Computed values

[HSE] ordered Na₀.₂₅Li₀.₇₅O in No. 2, P1̄-ordered, unlike-pair fraction 56% (remark: doubtful: it includes the strain energy of another functional's geometry): energy relative to the Cm order = -34.99 meV/atom